Computed values

| crystal | system | method | remark | total spin population on the Si atoms [electrons] | total spin population on the Ta atoms [electrons] |
|---|---|---|---|---|---|
| silicon | Ta interstitial (Ta_i), spin-1/2 defect with charge 0 in a roughly C_3v configuration | r2SCAN on HSE06 geometries | sensitive to the k-mesh | 0.69 | 0.31 |